Computed values

Compound, Symmetry, Case, Method, Remark, Result
ordered Ga₀.₅Al₀.₅Sb, #21, "neutral gallium-on-aluminum antisite defect (site 1 of 2), cell size N_atoms = 24", DD-r²SCANH, -, computed widest gap in the density of states around EF 1.091 eV; computed energy of the lowest unoccupied state relative to the highest occupied state 1.091 eV
Al4GaSb3Se3, Pmm2, -, PET-OMat-S (machine-learned potential), -, vt (polycrystal) 2.179 km s⁻¹; Debye temperature ΘD from the average sound velocity 233.8 K
In₃AuMg₁₂, #123, "substitutional cadmium on the indium site (site 1 of 2), 1/6 substitution", WC, doubtful, average DOS within approximately ±0.4 eV of the Fermi level 0.426 states/eV per atom
Nb₅Ta₅C₂N₃, #156, "substitutional tungsten on the tantalum site (site 1 of 5), 6.67% W-doped", r²SCAN, -, unit-cell edge length a 3.113 Å; unit-cell edge length c 24.38 Å; average distance from the impurity site to the 3 nearest atoms 2.143 Å; lattice volume change on a per-atom basis -0.377 %
(112̄0) Al₂MoWN₄ surface, #156, t_film = 7.5 Å, PBEsol+DMFT, -, maximum dynamically screened moment of a d shell in the paramagnetic state 0.130 μB; maximum equal-time d-shell moment 1.749 μB; effective mass enhancement 1.083
TaMoN, P4/nmm, "(101) surface, 5.7 Å film", HSE06, -, computed VBM–CBM gap 0.00 eV
TiVRu4Ni2, Cmmm, -, WC, doubtful: it includes the strain energy of another functional's geometry, ΔH_mix relative to VRu₂Ni (P4/mmm) and TiRu₂Ni (P4/mmm) -2.662 meV/atom
GaSF, #156, "2D sheet, 1-layer", HISS, -, computed VBM–CBM gap 5.35 eV
ZrHfSe₃Te, #12, "2D sheet, 1-layer", rVV10, -, formation energy per atom -1.05 eV atom⁻¹
(100) In₄RhIr₃ surface, #139, t_film = 11.4 Å, MACE-MPA-0 (machine-learned potential), -, surface energy γ 1.07 J m-2
Sn₄Ir₄In₂Ca, #121, -, PBEsol, -, computed VBM–CBM gap 0.00 eV
GaI2, C2/m, -, HSE06+D3(BJ), -, computed widest gap in the density of states around EF 1.980 eV; computed energy of the lowest unoccupied state relative to the highest occupied state 1.980 eV
Sc₆S₅, #12, "neutral sulfur self-interstitial, cell size N_atoms = 33", r²SCAN, -, maximum host-atom displacement 0.023 Å
Ti₅GeSi₂, #69, "substitutional tin on the silicon site, 1/8 substitution", WC, -, average DOS within approximately ±0.4 eV of the Fermi level 1.026 states/eV per atom
Y3RhNi, P21/m, "(010) surface, 5.9 Å film", HISS, -, average DOS within approximately ±0.2 eV of the Fermi level 0.471 states/eV per atom
ordered MoSe₁.₅Te₀.₅, #6, "2D sheet, 1-layer", rMS-RPBEl, doubtful, E_vac − E_VBM 5.04 eV
(100) Ga₃V surface, #139, t_film = 9.2 Å, LDA, -, average DOS within approximately ±0.2 eV of the Fermi level 0.656 states/eV per atom
PtSn₃S₈, #10, "2D sheet, 1-layer", LDA, -, E_vac − E_VBM 6.55 eV
FeTi₃, #63, "neutral titanium vacancy defect (15-fold site), cell size N_atoms = 24", r²SCAN, doubtful: the result may have an error that comes from the set-up or the analysis, mean outward relaxation of the nearest neighbours around the defect -0.046 Å
HfSe₂I₂, #2, -, GLLB-SC, -, mh* (harmonic average over directions) 1.227 m₀
tantalum monoxide, #221, "substitutional molybdenum on the tantalum site, 1/12 substitution", r²SCAN, -, substitution energy 1.14 eV
SnSc₂As, #166, "neutral scandium-on-tin antisite defect, 28-atom supercell, elemental reference states", PET-OMat-S (machine-learned potential), -, ΔEf 1.81 eV
IGZO, #160, "substitutional rhodium on the gallium site, 1/4 substitution", LDA, -, total spin moment per cell 2 μB; maximum local spin moment 1.339 μB
(100) ordered PbSe₀.₇₅Te₀.₂₅ surface, #44, t_film = 9.3 Å, HISS+SOC, -, E_vac − E_VBM 4.67 eV
MoPd5, -, "(10-10) film, about 8 Å thick ({11-20} on the underlying hexagonal axes), with Pt for the outermost Pd", r²SCAN, -, work function 5.29 eV
Ga₂Pd₂PtRh, -, "(110) slab, roughly 7 angstroms thick, using the ordered phase's crystallographic axes, outermost gallium atoms replaced by aluminum", PBEsol, -, mean distance to the closest neighbouring atom 2.454 Å; height difference Δz between the highest and lowest atoms 5.810 Å; distance from a substituted site to the nearest host atom in the film 2.428 Å
RuO2, Pa-3, "V substituting for Ru, 1 in 8", PBEsol, -, substitution energy -3.17 eV
(0001) rhombohedral neodymium oxyfluoride surface, #166, t_film = 13.0 Å, HSE06, -, net spin moment 1.00 Bohr magnetons per atom
kesterite copper zinc tin sulfide, -, "substitutional zirconium on the copper site (site 1 of 2), 1/8 substitution", r²SCAN-L, -, computed energy of the lowest unoccupied state relative to the highest occupied state 0.000 eV
Na2TlPO4, I-42m, "(100) surface, 11.2 Å film", PBEsol, -, surface energy γ 0.49 J m-2
antiperovskite copper palladium nitride, -, -, BEEF-vdW, -, average DOS within approximately ±0.4 eV of the Fermi level 0.132 states/eV per atom
BaIr2Sn2, -, "(010) film, about 12 Å thick (on the ordered crystal's own axes)", SOGGA, -, work function 3.77 eV